- potassium lutetium sulfide (KLuS2) (No. 166): PBE0 calculated minimum direct band gap 5.057 eV
- SnHgSeTe, sheet, +1.5% biaxial strain in its plane: PET-OMat-S (machine-learned potential) strain energy 2.356 meV/atom, mean in-plane 2D stress (positive = tensile) 0.586 N/m